compound  system  method  remark  core-level Hf 4f7/2 binding energy (from the vacuum level of the adsorbate-free surface, calibrated to one measured line) [eV]
HfO₂(1̄11) (monoclinic, hydroxylated, 2.3 terminal OH nm⁻² + 2.3 bridging OH nm⁻²)  surface Hf atom (bonded to 6 O, and to F of the adsorbate; 1.6 Å below the adsorbate-free surface's top heavy atom) beside intact adsorbed SiF2, adsorption density 0.76 nm⁻²  r²SCAN ΔSCF on r²SCAN+rVV10 geometries  its lab check passed, but had no case like this; its calibration, in a metal, may not carry over; less sure for a transition metal in a compound  21.73